First-principles data

Within LDA, a sheet of MoO2Cl2 in Cc (1 layer) is found to have an effective mass of electrons of 0.97 m0.
Within LDA, Mg2AlGa3O8 in R-3m is found to have an effective mass of electrons of 0.31 m0.
Within mTASK, GaB2N3 in Amm2 is found to have an effective mass of electrons of 0.57 m0.
CsRbCa2H6 in Fm-3m was studied in LDA, where its effective mass of electrons equals 0.44 m0.
Within HSE06, CsLi2Sb in Pmmn is found to have an effective mass of electrons of 0.26 m0.
Within BEEF-vdW, BaAl2S4 in I422 is found to have an effective mass of electrons of 0.63 m0.
SrCa3Au2O4Cl2 in Pm was studied in r²SCAN (remark: doubtful), where its effective mass of electrons equals 0.59 m0.
YInSe3 in P3m1 was studied in rVV10, where its effective mass of electrons equals 0.18 m0.
Within BEEF-vdW, InGaS2 in C2/m is found to have an effective mass of electrons of 0.21 m0.
Mg4CdBeS3Te3 in Cm was studied in r²SCAN, where its effective mass of electrons equals 0.28 m0.
Within PBEsol, Sc2TaNbO8 in Cm is found to have an effective mass of electrons of 1.02 m0.
In2S3 in Pbam was studied in HSE06+D3(BJ), where its effective mass of electrons equals 0.20 m0.
SrTeF6 in C2/m was studied in PBEsol (remark: doubtful), where its effective mass of electrons equals 1.13 m0.
MgSbSe2Br in C2/m was studied in PBEsol, where its effective mass of electrons equals 0.29 m0.
Within HSE06, Rb2GeClI2Br in Immm is found to have an effective mass of electrons of 0.20 m0.
Mg3CdSe4 in P-43m was studied in r²SCAN+D3(BJ)-ATM, where its effective mass of electrons equals 0.20 m0.